HSE06 on r2SCAN geometries predicts that an O atom (bonded to 2 In and 1 Zn; 3.05 Å from the defect) at interstitial H (charge -1; as H on metal; nearest metals Ga at 1.6 Å, Ga at 2.3 Å, In at 2.5 Å, Ga at 3.0 Å and Ga at 3.2 Å) in melt-quenched amorphous InGaZnO4 (quench rate 270 K/ps) (remark: such values missed their lab check; a learned potential made the glass; usually not the lowest form at this charge) has a C_Q (e²qQ/h) of ¹⁷O of 6.15 MHz.